Calculated properties

Calculations on monoclinic CaCuGe₂O₆ [P2₁/c] (at 300 K) with r2SCAN yield a 50% thermal conductivity accumulation frequency at 100 nm grain size of 71 cm-1 and a 90% thermal conductivity accumulation frequency at 100 nm grain size of 194 cm-1.